Simulation summary

DFT-PBEsol gives Cl6 Cs2 Li1 Sb1 [P4/mmm, no. 123] (P4/mmm order with 33% unlike pairs) a density ρ of 3.400 g/cm3 and an average nearest-neighbor distance ⟨d$_{NN}$⟩ of 2.763 Å.
PET-OMat-S (machine-learned potential) predicts that trinickel silicide (Ni$_{3}$Si) [Pm$\bar{3}$m, no. 221] (remark: without LO-TO splitting) has a highest phonon wavenumber at q = 0 (without LO–TO splitting) of 319 1/cm.
DFT (LDA) predicts that antimony selenide (Sb$_{2}$Se$_{3}$) [Pnma, no. 62] (+1% uniaxial strain along [010]) (remark: doubtful) has a CBM effective mass of 0.15 m0. Experimentally, unstrained Sb2Se3 (Pnma) has an electron mass of 2.2 m_e.
DFT (LDA) gives Tm4MgHgS8 [F-43m] a density ρ of 5.946 g/cm3, an average nearest-neighbor distance ⟨d$_{NN}$⟩ of 2.530 Å, an a of 10.89 Å and a ⟨d$_{NN}$⟩ (Mg site, 4-fold coordination) of 2.455 Å.
DFT-PBE predicts that Hf1 O6 Sn1 Sr2 [P4/m, no. 83] has a cell volume per atom of 13.9 A^3/atom.
DFT-PBE gives calcium oxide (CaO) a static relative permittivity of 16.3. Experimentally, it has a static permittivity of 11.8 (NaCl type).
DFT-r2SCAN gives Sr2CrGeO6 [Fm-3m] (on the lattice of Sr2CrSnO6) a density of electronic states g(E) within roughly 0.2 eV on either side of the Fermi level of 0.413 states/eV per atom, a spin polarization near the Fermi level of 98.32 % and a maximum local spin moment of 2.260 μ_B.
PBE+D3(BJ) gives CdGa2HfO6 [P-3m1] a calculated minimum direct band gap of 1.169 eV.